Sr3Pd3Zn [Cmcm], (001) surface, ending in SrPd over Sr by r2SCAN → vacuum work function 2.9 eV
(100)-oriented Ca₂Pt₂Ga₃Sn surface [Cm], top layer Ca, then Ga by r2SCAN → vacuum work function 2.8 eV
(110)-oriented Li₂AgPb surface [F4̄3m], top layer Li₂AgPb, then Li₂AgPb by r2SCAN → vacuum work function 4.0 eV
Hf2Ti2C3 [C2/m], (100) surface, ending in Hf over Ti by r2SCAN → vacuum work function 4.7 eV
YNi4In [F-43m], (110) surface, ending in YNi2In over 2 Ni by r2SCAN → vacuum work function 3.6 eV
(101)-oriented ZnMnScS₄ surface [Imma], top layer a half layer of Sc, then Zn by r2SCAN → vacuum work function 4.3 eV
(010)-oriented Ti₄CN₃ surface [P2/c], top layer Ti₂N₂, then Ti₂CN by r2SCAN → vacuum work function 2.9 eV
CoPt3 [Pm-3m], (111) surface, ending in CoPt3 over CoPt3 by r2SCAN → vacuum work function 5.3 eV
(001)-oriented SrAg₂GeSi surface [I4mm], top layer a half layer of Ge, then 2 Ag by r2SCAN → vacuum work function 4.4 eV
Ba3Sb2O [Pbam], (110) surface, ending in Ba over O by r2SCAN+rVV10 → vacuum work function 3.5 eV
RuSi4P4 [P1], (101) surface, ending in P over P and Si by r2SCAN → vacuum work function 5.0 eV
Ca5InAl2 [I4/mcm], (101) surface, ending in half a plane of Ca over Ca and Al by r2SCAN → vacuum work function 2.8 eV
(100)-oriented Ti₂Ni surface [Fd3̄m], top layer 2 Ni, then 2 Ti by r2SCAN → vacuum work function 4.0 eV
(0001)-oriented Zr₃Ru₄In surface [R3̄m], top layer Ru, then Zr by r2SCAN → vacuum work function 3.9 eV
(001)-oriented D022 Pd₃In surface, top layer PdIn, then 2 Pd by r2SCAN → vacuum work function 4.4 eV
(010)-oriented MnAl₂ surface [Cmcm], top layer Al, then Mn by r2SCAN → vacuum work function 4.4 eV